Simulation summary

At the PBE0@PBE level, CuAu-ordered GaAs0.5P0.5 [P-4m2, No. 115] shows a computed direct band gap of 2.607 eV. In the lab, GaAs0.5P0.5 (alloy, F-43m) shows a smallest direct gap of 2.04 eV (polycrystal, 1e+17 carriers per cm³, 300 K, electroreflectance). According to RPBE, Ti2LaNaO6 [P4/mmm, No. 123] has a computed direct band gap of 2.222 eV. At the PBE level, Ba3HfZr2O9 [Cmmm] (-3% biaxial strain in the (001) plane) shows a computed direct band gap of 3.457 eV. At the r²SCAN level, Ga5InAs6 [P3m1, No. 156] shows a computed direct band gap of 0.474 eV.